First-principles data

- 4Hb-TaSe$_{2}$ (space group P6$_{3}$/mmc, #194), Cl substituting for Se (site 1 of 2), 1/24 substitution: r2SCAN+D3(BJ) lattice constant a 3.464 Å, length of lattice vector c 25.28 Å, mean distance between the dopant and its 3 nearest neighbours 2.646 Å, change in average atomic volume 0.240 %